DFT results

formula	functional	remark	adatom migration barrier for hopping in the most favourable direction [eV]
single sulfur atom on the (100) face of copper	PBEsol	the same calculation in r2SCAN+rVV10 missed its lab check on barriers	0.988